Simulation summary

At the r²SCAN+SOC level, the Ge_Sb defect in tetragonal Au2InSb (P4/mmm) (1 in 8) shows a density of states N(E) averaged over approximately EF ± 0.4 eV of 0.403 states/eV per atom.
At the r²SCAN level, the (11-20) surface plane of hexagonal Hg2La (P6/mmm) (12.5 Å film) shows a WF of 3.87 eV.
At the r²SCANh level, the Pd_Cu defect in wurtz-stannite MnCu2SiSe4 (1 in 8) shows a calculated energy gap between occupied and unoccupied states of 0.774 eV, a net magnetic moment of the simulation cell (spin only) of 19 μ_B and a maximum spin magnetic moment on a single atom of 4.507 μ_B.
According to r²SCAN, orthorhombic gallium antimonate (Pnc2) (remark: doubtful) has a directional harmonic mean hole mass ⟨1/mh*⟩⁻¹ of 1.727 m₀.
At the vdW-DF-cx level, LaTiSb2 (P4/nmm) shows a density of states N(E) averaged over approximately EF ± 0.4 eV of 0.762 states/eV per atom.
At the r²SCAN level, rhombohedral PbBiLaSnO6 (R3) (remark: doubtful: it includes the strain energy of another functional's geometry) shows a mixing enthalpy with respect to R3 SnBi2PbO6 and R3 SnLa2PbO6 of 15.21 meV/atom.
According to HSE06, the (11-20) surface plane of rhombohedral Rb4CsI5 (R-3m) (5.2 Å film) has a calculated electronic band gap of 4.61 eV.
According to r²SCAN, the Bi_As defect (site 2 of 3) in rhombohedral Ga6InAs7 (R3) (1 in 14) has a lattice parameter a of 10.82 angstrom, a c of 10.01 angstrom, a mean distance between the dopant and its 4 nearest neighbours of 2.693 angstrom and a ΔV_atom/V_atom of 2.655 %.
At the AM05 level, the Li_Ag defect in tetragonal Zn4Cu5Ag (P4/mmm) (1 in 4) shows a density of states N(E) averaged over approximately EF ± 0.4 eV of 0.263 states/eV per atom.
At the r²SCAN level, the Pb_Bi defect in monoclinic BiMoTi4 (C2/m) (1 in 6) shows a ΔE_sub of 0.10 eV.
At the PBEsol level, the N_S defect (site 1 of 3) in monoclinic CaBaGeS4 (P21/m) (1 in 16) shows a ΔE_sub of 3.32 eV.
According to HSE06, the neutral In_Se defect (next to 2 Cr and 2 In) in orthorhombic In2CrSe4 (Imma) (28-atom cell) has a density of states N(E) averaged over approximately EF ± 0.4 eV of 0.145 states/eV per atom, an electron spin polarization in an energy window around EF of 14.22 %, a net magnetic moment of the simulation cell (spin only) of 14.7 μ_B and a maximum spin magnetic moment on a single atom of 3.563 μ_B.
At the PET-OMat-S (machine-learned potential) level, the La_Tb defect in cubic terbium hexaboride (Pm-3m) (1 in 4) shows a ΔE_sub of -0.98 eV.
At the LDA level, orthorhombic AgCo2Sc5 (Fmmm) shows a density of states N(E) averaged over approximately EF ± 0.4 eV of 1.045 states/eV per atom.
At the PBEsol level, the Re_Si defect (site 2 of 3) in orthorhombic barium disilicide (1 in 16) (remark: doubtful: the moment doesn't fit the electron count, so bands are partly filled on this k-mesh) shows a net magnetic moment of the simulation cell (spin only) of 0.607 μ_B and a maximum spin magnetic moment on a single atom of 0.327 μ_B.
At the r²SCAN+D3(BJ) level, a sheet of Mo4Se7S (R3m) (1 layer) shows a calculated Eg^dir of 1.587 eV.
At the r²SCAN+SOC level, the Pb_In defect in monoclinic InAu2Ni2 (C2/c) (1 in 6) shows a density of states N(E) averaged over approximately EF ± 0.4 eV of 0.633 states/eV per atom.
According to AM05, a neutral Au-on-Ag antisite (site 1 of 2) in PdAuAg6 (P-6m2) (24-atom cell) has a density of states N(E) averaged over approximately EF ± 0.4 eV of 0.281 states/eV per atom.
At the PBEsol level, a (100)-oriented film of InAu4Pd (about 9 Å thick (on the ordered crystal's own axes), with Cu for the outermost Au) shows a calculated electronic band gap of 0.00 eV.
At the PBEsol level, Cd substituting for Al (next to 8 Al and 4 Ti) in TiTaAl4 (I-4m2) (1 in 16) shows a density of states N(E) averaged over approximately EF ± 0.4 eV of 0.504 states/eV per atom.
According to HSE06, the (1 1 0) surface plane of tetragonal Al3Pt2Ru2Ti (P4mm) (10.9 Å film) has a density of states N(E) averaged over approximately EF ± 0.2 eV of 0.323 states/eV per atom.
At the r²SCAN level, monoclinic Al6Ag5 (C2/m) shows a density of states N(E) averaged over approximately EF ± 0.4 eV of 0.286 states/eV per atom.
According to r²SCAN, Rb4AlIn2GaAs4O2 (P1) has a volume per atom of 26.1 Å^3/atom.
According to r²SCAN, tetragonal W3VTa2 (P4/mmm) has a formation energy per atom of -0.06 eV/atom.